First-principles data

We ran r2SCAN with HSE06 band edges on a Rh/Ge (100) stack and found that its electron barrier is 0.66 eV and its hole barrier is 0.00 eV. When Rh on Ge is measured, the Schottky barrier for electrons is 0.4 eV (300 K, n-type).